Computed values

α-quartz SiO2 in P3221, Ge on Si's site, with the pure elements as reservoirs
functional: rev-vdW-DF2 with HSE06 band edges
remark: not checked against measurements
formation energy with Fermi level in mid gap: 3.79 eV
most stable charge with Fermi level in mid gap: 0.00 e

wurtzite GaN in #186, chromium substituting for gallium, Δμi = 0 for all elements, relative to the elemental phases
functional: r2SCAN with HSE06 band edges
remark: not checked against measurements
formation energy with Fermi level in mid gap: 0.53 eV
most stable charge with Fermi level in mid gap: 1 e